Computed values

| compound | system | functional | remark | log10 of the site-normalized net reaction rate in s⁻¹ at 150 °C, with competing channels neglected | log10 of the site-normalized net reaction rate in s⁻¹ at 250 °C, with competing channels neglected | log10 of the site-normalized net reaction rate in s⁻¹ at 350 °C, with competing channels neglected |
|---|---|---|---|---|---|---|
| amorphous SiO2 with 4.1 OH per 100 Å² of surface | reaction O-H* + Ru(PhEt)(Et-chd) → O-Ru(PhEt)(Et-chd·H)* (Ru(PhEt)(Et-chd) = (1-ethyl-1,4-cyclohexadiene)(ethylbenzene)ruthenium) at a full inhibitor layer of acetic acid (bound by AcOH + OH* → C2H3O2* + H2O; 3.4 per nm²), less one molecule per cell,, 1.45 nm² supercell, gas pressure 10 Pa | transition-state theory on rev-vdW-DF2//r2SCAN+rVV10 | not checked against measurements; a spectator ligand has slipped on or left its metal; an unconfirmed saddle; crowded by its periodic images; one patch of a glass that a learned potential made; the product can fall back, so it assumes a further step that takes 1 s; the slab has a lower form; with estimated vibrations | -21.2 | -20.3 | -19.7 |